DFT results

According to r2SCAN, La2Pt4ZnGa3 in P-4m2 has a spectral extent of optical hyperbolicity of 0.00 eV and a mean imaginary dielectric constant ε₂ due to interband transitions at wavelengths of 800 to 2500 nm of 39.
According to r2SCAN+rVV10, monoclinic C13H8N2OTe in #5 has a nearest-neighbour bond length d(C–H) of 1.08 Å, a nearest-neighbour bond length d(C–O) of 1.23 Å, a nearest-neighbour bond length d(C–N) of 1.32 Å, a distance between nearest carbon atoms of 1.36 Å and a nearest-neighbour bond length d(N–Te) of 2.00 Å.
According to r2SCAN, monoclinic As4 Hf2 Ni1 Pd3 Zr1 in #6 has a bulk resistivity times mean free path along the axis where the product is largest of 268 ×10⁻¹⁶ Ω m².
According to r2SCAN, hexagonal Ga3 Ge2 Rh1 Y3 in #189 has a shear elastic modulus of 64.1 GPa, a Young modulus of 157 GPa, a negative ratio of transverse to axial strain of 0.23, a density of 6.84 g cm⁻³, a bulk modulus B of 95.3 GPa and a universal anisotropic index of 0.39.